Computed values

Calculations on tellurium replacing oxygen in m-HfO₂ (charge -1, spin 1/2, on the O site with 3 Hf at a mean 2.08 Å, about C1 symmetry, nucleus: Hf with 7 O at 2.05 to 2.28 Å, 5.45 Å from the atom with the most spin) with HSE (remark: hardly checked against measurements for such a metal; the orbital term is left out, and may be large; the isotropic part lacks core polarization) yield a ¹⁷⁷Hf principal hyperfine coupling constant (smallest in magnitude) of 8.22 MHz, a ¹⁷⁷Hf A-tensor eigenvalue of intermediate magnitude of 8.81 MHz and a ¹⁷⁷Hf HFC principal value Aii (greatest in magnitude) of 9.08 MHz.
With HSE, we obtain for lanthanum replacing hafnium adjacent to tungsten replacing hafnium in HfZrO₄ (Pc) (polar orthorhombic phase, Hf and Zr in alternate (001) planes, charge -1, spin 1, about C1 symmetry, nucleus: Hf with 7 O at 2.04 to 2.24 Å, 3.46 Å from the atom with the most spin) (remark: hardly checked against measurements for such a metal; the isotropic part lacks core polarization) a ¹⁷⁷Hf principal hyperfine coupling constant (smallest in magnitude) of 6.43 MHz, a ¹⁷⁷Hf A-tensor eigenvalue of intermediate magnitude of 6.85 MHz and a ¹⁷⁷Hf HFC principal value Aii (greatest in magnitude) of 7.54 MHz.